lacunar spinel V$_{4}$GaSe$_{8}$ [F$\bar{4}$3m], (001) surface, 10.0 Å slab / HISS (remark: doubtful: this k-mesh is coarse for a metal) / electron affinity (EA) 5.26 eV